Computed values

## RbPaF6 (Cmme)
r2SCAN+D3(BJ) results
longest F–neighbour distance in the first coordination sphere: 2.631 Å

## orthorhombic F5GaZn (Immm, orthorhombic), uniaxial strain ε = +1.5% along [100]
HSE06 results
longest F–neighbour distance in the first coordination sphere: 1.892 Å
⟨ε⊥⟩: -0.329 %

## C10H4F2O2S (Pnma), at 3 GPa
HSE06+D3 results
longest F–neighbour distance in the first coordination sphere: 1.349 Å
volume strain εV: -14.26 %

## monoclinic F3NiO (C2/m, monoclinic), uniaxial strain ε = -2.4% along [010]
r2SCAN+rVV10 results
longest F–neighbour distance in the first coordination sphere: 2.016 Å
⟨ε⊥⟩: 0.818 %

## trigonal F6H8N2Ti (P-3m1, trigonal), under 1 GPa
HSE06+D3 results
remark: doubtful: two programs disagree under rev-vdW-DF2
longest F–neighbour distance in the first coordination sphere: 2.369 Å

## C18Br2F10N2S2 (P21/c), at 2 GPa
HSE06+D3 results
longest F–neighbour distance in the first coordination sphere: 1.335 Å
volume strain εV: -11.92 %

## PtNO2F6 (Cmmm), -0.8% uniaxial strain along [010]
r2SCAN+D3(BJ) results
longest F–neighbour distance in the first coordination sphere: 1.911 Å
⟨ε⊥⟩: 0.294 %

## orthorhombic F3GaH3N (Aem2, orthorhombic)
r2SCAN results
longest F–neighbour distance in the first coordination sphere: 1.990 Å